HSE06 hybrid DFT run on B4 Mn3 (space group Immm, #71) (remark: doubtful: it includes the strain energy of another functional's geometry) finished: energy of formation = -0.06 eV per atom [observed: formation enthalpy = -236.4 kJ/mol (orthorhombic, 298 K)]
DFT (PBEsol) run on Mo1 Nb1 S6 V1, neutral S vacancy (Vac_S) (next to 1 Nb and 2 V) in a sheet, 27 atoms per supercell finished: work function = 5.64 eV
r2SCAN meta-GGA run on ordered BaMgSi0.5Ge0.5 (space group Pmc21, #26) (remark: doubtful) finished: lattice constant b = 8.555 Å, lattice constant c = 8.223 Å
vdW-DF2 run on ordered Cd0.6Hg0.4S0.4Te0.6(11-20) slab (space group R3m, #160), 4.4 Å thin film finished: electron affinity = 3.62 eV
r2SCAN+D3(BJ)-ATM run on HfTa5N6 (space group P-3m1), neutral Hf vacancy, 48-atom cell finished: density of states within about 0.4 eV of the Fermi level = 0.286 states/eV per atom
DFT (PBEsol) run on In4 Mg1 Se8 Sn1 (space group R3m, #160) finished: density of states within about 0.4 eV of the Fermi level = 0.231 states/eV per atom
N12 run on Co1 Mo1 Ta1 Ti1(110) slab (space group F-43m, #216), 8.7 Å thin film finished: calculated band gap = 0.00 eV
r2SCAN+rVV10+SOC run on Au1 Ga5 Te8 (space group C2, #5), neutral native Ga interstitial (Ga_i), 56-atom host supercell, chemical potentials taken from the elemental phases (remark: doubtful: it includes the strain energy of another functional's geometry) finished: defect formation energy = 1.35 eV
DFT-LDA run on HgZn3Se3Te (space group P3m1), neutral O interstitial, 32-atom cell, from the pure elements (remark: doubtful: it includes the strain energy of another functional's geometry) finished: defect formation energy = -0.44 eV
PBEsol+D3(BJ) run on strontium selenite (space group P21/m, #11) finished: calculated band gap = 3.79 eV
MACE-MPA-0 (machine-learned potential) run on Ag2 Cu2 Ir2 Ni1 (space group Cm, #8) finished: elastic Debye temperature = 268.1 K
PET-OMat-S (machine-learned potential) run on Co3 Rh1 Ru3 (space group R3m, #160) finished: bulk modulus = 225 GPa